Computed values

Compound; Case; Theory; Remark; Result
extra carbon atom in an interstitial position near the SiO2/SiC(1-100) boundary (4H polytype); 1.1 Å into the amorphous SiO2 from interface 1, bonded to 1 C + 1 O at charge +2, bonded to 1 O at charge -2; HSE06 hybrid DFT; "one site in one model; one charge is only metastable; includes a wider rearrangement of the stack; its rebonding leaves an atom further out short of a bond; this method missed its lab check; includes rebonding"; "optical charge-transition level from charge -2 to -1, relative to the 4H-SiC VBM 1.61 eV; relaxation energy after the vertical transition from charge -2 to -1 1.86 eV; offset ΔQ of the potential energy minima in the configuration coordinate diagram, -1/-2 5.8 amu^½ Å"
extra carbon atom in an interstitial position near the Al2O3/SiC(0001) boundary (4H polytype); 2.8 Å into the amorphous Al2O3 from interface 1, the Si face, (0001), of 4H-SiC against Al2O3, bonded to 1 Al + 2 O at charge +2, bonded to 2 Al + 1 H + 1 O at charge -2; HSE06 hybrid DFT; "one site in one model; the glass itself may hold the carrier; its rebonding leaves an atom further out short of a bond; the defect moves or rebonds away from this site; this method missed its lab check"; "optical charge-transition level from charge -1 to -2, relative to the 4H-SiC VBM 3.30 eV; relaxation energy after the vertical transition from charge -1 to -2 0.64 eV; offset ΔQ of the potential energy minima in the configuration coordinate diagram, -1/-2 2.1 amu^½ Å"